Computed values

1. Sb2STe2, Zn substituting for Sb (5-fold site) in a sheet, 1 in 12: PBE (remark: doubtful) WF 5.26 eV
2. Ga$_{3}$AlN$_{4}$(010) (space group Cm), 6.3 Å slab: PBEsol average nearest-neighbor distance 1.857 angstrom, height difference between the highest and lowest nuclei in the film 4.860 angstrom, shortest interatomic distance 1.793 angstrom